Simulation summary

* monoclinic Mo2Zn3O9 [P21/m, No. 11]: r²SCAN energy of formation -1.9 eV per atom
* trigonal HgY3Te2 [P-3m1, No. 164]: r2SCAN+rVV10 energy of formation -1.2 eV per atom
* triclinic Ge2Te3 [P1, No. 1]: r²SCAN energy of formation -0.1 eV per atom
* holmium aluminum garnet (Al5Ho3O12): HSE energy of formation -3.4 eV per atom
* Zn16IrSi15O48 [P1]: r²SCAN energy of formation -2.3 eV per atom
* W17O47 [P2/m]: r2SCAN+U energy of formation -2.2 eV per atom
* Cu2HgGeTeS3 [Cm]: HSE energy of formation -0.3 eV per atom
* tetragonal Zn3Ni [I4/mmm, No. 139]: r²SCAN energy of formation -0.2 eV per atom
* tetragonal Cu3La4O4S4 [I-42m, No. 121]: r²SCAN energy of formation -2.4 eV per atom
* cubic C3As4 [P-43m, No. 215]: r²SCAN energy of formation 0.9 eV per atom
* LiTi2S4 [C2/m]: r²SCAN energy of formation -1.6 eV per atom
* PbMg8Hg8Zn15Se32 [P-4]: HSEsol energy of formation -0.8 eV per atom
* β-bismuth iron oxide: HSE energy of formation -1.4 eV per atom
* monoclinic Mo3Ca2O8 [Cm, No. 8]: r²SCAN energy of formation -2.5 eV per atom
* monoclinic CrGaY2O6 [P21/c, No. 14]: r²SCAN energy of formation -3.1 eV per atom
* monoclinic Ti18C15N [C2/m, No. 12]: r²SCAN energy of formation -1.1 eV per atom
* hexagonal NiMgO3 [P63/mmc, No. 194]: r2SCAN+U energy of formation -1.2 eV per atom
* tetragonal HgTl2SiSe4 [I-42m, No. 121]: r2SCAN+rVV10 energy of formation -0.5 eV per atom
* hexagonal silicon diphosphate [P63/m, No. 176]: r²SCAN energy of formation -2.5 eV per atom
* hexagonal AlTiZr [P63/mmc, No. 194], non-spin-polarized: r²SCAN energy of formation -0.3 eV per atom
* triclinic NbCuO3F [P-1, No. 2]: r2SCAN+U energy of formation -2.4 eV per atom
* monoclinic ZrHfO [P21/c, No. 14]: r²SCAN energy of formation -1.9 eV per atom
* MgHfIr2 [Fm-3m]: GGA-PBEsol energy of formation -0.8 eV per atom
* Sr4Al6O13 [I-43m]: r²SCAN energy of formation -3.3 eV per atom